DFT results

- a-SiO2 (4.1 OH/nm²), Sn atom (in a molecule with no bond to the surface; bonded to 4 N) of intact adsorbed Sn(NMe2)4, coverage 0.69 per nm²: r2SCAN on r2SCAN+rVV10 geometries (remark: one small patch, and a learned potential made the glass; the surface is metastable, as it has a lower form; at best metastable, as a reacted form is lower) Bader charge on Sn in the ground state 2.08 e, q_Bader(Sn) with the core hole (hole charge included) 2.27 e, adsorbate Bader electron gain in the core-hole state (overstates charge transfer) 0.08
- single Sn atom on suspended single-layer 1H-NbS2 with one V_S in the top face, where it lands from above: rev-vdW-DF2 Bader partial charge of tin 0.58 e, μ_Sn (Hirshfeld) 0.00 μB, N↑ − N↓ 0 μB, nearest-neighbour Sn–S distance 2.72 angstrom, nearest-neighbour Sn–Nb distance 3.19 angstrom
- monoclinic HfO2 in P2_1/c, substitutional Sn on the Hf site adjacent to an O vacancy (Sn_Hf–V_O), charge 0, on the O site with 3 Hf at 2.04 to 2.14 Å, atom: Sn with 5 O at 2.12 to 2.38 Å, part of the defect: r2SCAN ground-state Bader charge of Sn 1.48 e
- bare rutile-phase SnO2 (110) substrate, surface Sn atom (bonded to 5 O, and to Cl of the adsorbate; 1.3 Å below the adsorbate-free surface's top heavy atom) beside the adsorbed product of the step HfCl4 → HfCl3* + Cl*, coverage 0.78 per nm²: r2SCAN on r2SCAN+rVV10 geometries (remark: the product may have lower forms) Bader charge on Sn in the ground state 2.47 e, q_Bader(Sn) with the core hole (hole charge included) 2.74 e
- tin interstitial in amorphous SiO2, charge +1, mean over cells: r2SCAN (remark: a learned potential made the glass) Bader atomic charge of Sn at the TS of the hop 0.86 e, total magnetization at the diffusion saddle point 1 μB, minimum Sn–neighbour separation at the saddle point of the migration path 2.37 angstrom, strain energy of the amorphous host at the migration saddle point 0.70 eV
- GaN (gallium nitride) in P6_3mc, Sn_N at the (11-20) prismatic stacking fault, with a shift of 1/2[1-101], charge -1: r2SCAN Bader charge on Sn at the site closest to the fault plane -0.54 e, dNN(Sn), site closest to fault plane 2.36 angstrom, Bader charge on Sn in the bulk-like region far from the fault -0.60 e, dNN(Sn) far from the fault 2.337 angstrom
- TiSi2 (titanium silicide) in Fddd, Sn_i diffusion, axes a < b < c: r2SCAN tin Bader net charge in the minimum-energy state -0.29 e, Sn magnetic moment in the lowest-energy configuration 0.0 μB, relaxation volume in the lowest-energy state 28.1 Å3, shortest Sn-Ti distance in the lowest-energy state 2.65 angstrom, shortest Sn-Si distance in the lowest-energy state 2.65 angstrom
- MoSi2 (molybdenum silicide) in I4/mmm, Sn_i diffusion: r2SCAN QTAIM (Bader) net atomic charge of Sn at the saddle point -0.53 e, magnetic moment of Sn at the transition state 0.0 μB, relaxation volume ΔV_rel at the transition state 34.0 Å3, minimum Sn-Si distance at the transition state 2.39 angstrom, minimum Sn-Mo distance at the transition state 2.64 angstrom
- beta-N4Si3, substitutional Sn on the Si site (Sn_Si), charge -2, atom: Sn with 4 N at 2.12 to 2.58 Å, part of the defect: r2SCAN ground-state Bader charge of Sn 1.18 e
- α-OSn, O vacancy adjacent to an O vacancy (V_O–V_O), charge +2, atom: Sn with 2 O at 2.18 to 2.20 Å, 2.1 Å from the defect: r2SCAN (remark: the vacancy's electrons may be shared out unevenly) ground-state Bader charge of Sn 0.69 e, Δq_Bader(Sn) relative to the pristine bulk -0.63 e
- Ir in Fm-3m, Sn on Ir's site at the intrinsic stacking fault on (111): r2SCAN Bader charge on Sn at the site closest to the fault plane 1.19 e, dNN(Sn), site closest to fault plane 2.761 angstrom, Bader charge on Sn in the bulk-like region far from the fault 1.20 e, dNN(Sn) far from the fault 2.753 angstrom, defect relaxation volume away from the fault, in the bulk-like region 4.8 Å3
- one excess Sn atom in hydrogenated a-SiCN at 39 at.% H, charge 0, mean over cells' lowest sites: r2SCAN (remark: the glass is a bond-switching model) Bader partial charge of tin 0.79 e, N↑ − N↓ 0 μB
- bare Si(100), with buckled dimers (p(2×2)), Sn atom (in Cl2Sn; bonded to 2 Cl, and to Si of the surface) of reacted SnCl4 (split into Cl2Sn (on Si) and 2 × Cl (on Si)), coverage 0.85 per nm²: r2SCAN on r2SCAN+rVV10 geometries (remark: other products may be lower) Bader charge on Sn in the ground state 0.89 e
- one Sn adatom on unsupported monolayer 1H-MoS2 with both S sites of one vertical column occupied by O, where it lands: r2SCAN+rVV10 Bader partial charge of tin 0.59 e, μ_Sn (Hirshfeld) 1.05 μB, N↑ − N↓ 2 μB, nearest-neighbour Sn–O distance 2.16 angstrom
- tin interstitial in amorphous Ru37Ta37N26, relaxed from the largest voids, mean over sites: r2SCAN (remark: a learned potential made the glass) net atomic charge of Sn from Bader analysis, saddle point of the easiest hop 0.04 e, atomic volume of Sn from Bader analysis, saddle point of the easiest hop 20.4 Å3, local magnetic moment of Sn at the transition state of the lowest-barrier jump 0.0 μB, shortest interatomic distance to Sn at the saddle point of the minimum-barrier jump 2.40 angstrom
- an extra Sn atom in amorphous Ti42C17N41, relaxed from the largest voids, mean over sites: r2SCAN (remark: a learned potential made the glass) net Bader charge on Sn in the relaxed resting position 0.72 e, Bader atomic volume of Sn in the relaxed resting position 21.1 Å3, magnetic moment on Sn at its relaxed site 0.0 μB, nearest-neighbor distance of Sn in the relaxed structure 2.21 angstrom
- one Sn atom on free-standing graphene with a divacancy whose 4 rim atoms are replaced by N, where it lands: r2SCAN+rVV10 Bader partial charge of tin 1.30 e, μ_Sn (Hirshfeld) 0.00 μB, N↑ − N↓ 0 μB, nearest-neighbour Sn–N distance 2.25 angstrom
- one Sn atom on free-standing monolayer 1T-PtSe2 with one Se vacancy in the upper face, where it lands from below: r2SCAN+rVV10 Bader partial charge of tin 0.89 e, μ_Sn (Hirshfeld) 0.00 μB, N↑ − N↓ 0 μB, nearest-neighbour Sn–Se distance 2.68 angstrom, nearest-neighbour Sn–Pt distance 2.76 angstrom